TiNbZr₄Zn₆ (I4/mmm) was studied in DFT (r2SCAN) (remark: doubtful: the cell and its end members may not have kept one structure), where its enthalpy of mixing ΔH_mix from the P4/mmm end members TiZr₂Zn₃ and NbZr₂Zn₃ equals 8.038 meV atom⁻¹.